r²SCAN ΔSCF on HSE06 geometries predicts that an O atom (bonded to 1 Ga at 1.96 Å, 1 Hf at 2.02 Å and 2 Zn at 2.11 to 2.14 Å; 5.0 Å from the defect's centre; 0.3 Å into the amorphous InGa3Zn2O8 from the interface) at an O vacancy (charge +2; 1.1 Å into the amorphous HfO2 from the interface) in a stack of a-HfO2 on a-InGa3Zn2O8 (remark: atoms' shifts narrowly missed their lab check; one small model of the interface; includes a wider rearrangement of the stack) has an O 1s chemical shift from the average binding energy in the bulk-like region of the amorphous InGa3Zn2O8 in the absence of the defect of 0.59 eV.
HSE06 ΔSCF on r²SCAN geometries gives a random atom in non-crystalline In2O3 (no defects) (remark: not checked against measurements; a learned potential made the glass) an O 1s core-level binding energy shift relative to the O average in the defect-free film (maximum over 56 sites) of 0.79 eV, an O 1s ΔBE spread (1σ over 56 sites) of 0.35 eV, a site-averaged O 1s CLS in 3-fold indium coordination (19 sites, site BE minus mean O BE in the defect-free film) of -0.27 eV and a site-averaged O 1s CLS in 4-fold indium coordination (37 sites, site BE minus mean O BE in the defect-free film) of 0.17 eV.